Calculated properties

formula; space group; theory; remark; magnetic moment [μB per atom]
Cr₂Ti₂C₃; No. 166; PBEsol; the magnetic order is undecided; 0.00
PuCo2B2; I4/mmm; PBEsol; -; 0.96
Ni₁₂Mn₃Mo; No. 123; r2SCAN; the magnetic order is undecided; 0.00
one-dimensional long-period superstructure PdCu3; P4/mmm; r²SCAN-L; -; 0.00
L21 SnNi₂Sc; -; r²SCAN+rVV10; -; 0.00
CuNdS₂; No. 14; HSE06; 4f moments left out; 0.00
GaInCu₂Se₄; No. 121; r2SCAN; -; 0.00
SnPbTe₂; No. 123; r²SCANh; -; 0.00
Ir₃Zr₅; No. 178; r2SCAN; -; 0.00
CrTa₂B₂; No. 127; PBEsol; -; 0.00
Al₇InGe₈O₂₈; No. 1; HSE06; -; 0.00
Nb₂Ni₄O₉; No. 60; r²SCAN+U+rVV10; -; 0.00
Bi₂SnSe; No. 166; r²SCAN+rVV10; -; 0.00
Rb₂GeTeO₆; No. 146; r2SCAN; -; 0.00
HgCd2O3; C2/m; r2SCAN; -; 0.00
AgOsGd₂; No. 123; r2SCAN; -; 3.61
In₂ZnAg₂S₅; No. 5; HSE06; -; 0.00
Nd2Ni5Rh5; Pmmm; r2SCAN; "4f moments left out; the magnetic order is undecided"; 0.00
TcHg₇Cs₈H₈F₄₈; No. 8; r2SCAN; the magnetic order is undecided; 0.04
In₂₃Sc₈Ca; No. 123; r2SCAN; -; 0.00
Fe₃Zr; No. 166; r2SCAN; -; 1.50
RbNdS2; R-3m; r²SCANh; 4f moments left out; 0.00
Ga₄Cu₃AgTe₈; No. 1; r²SCAN+rVV10; -; 0.00
Nb₄BaK₃O₁₂; No. 229; r2SCAN; -; 0.00
BPS4; I222; r²SCAN+rVV10; -; 0.00
In₇Zn₈GeP₈S₈; No. 160; B3LYP; the magnetic order is undecided; 0.03
Cu₃IrLa₂; No. 166; r2SCAN; -; 0.00
RuPt₇Pd₈F₄₈; No. 148; r²SCAN0; the magnetic order is undecided; 0.28
Nb₄CaBaN₈; No. 162; r2SCAN; -; 0.00
CdCaSi₂P₄; No. 82; r2SCAN; -; 0.00
CuNi₃O; No. 221; r2SCAN; -; 0.00
Hf₇ScO₁₆; No. 225; r²SCAN0; -; 0.00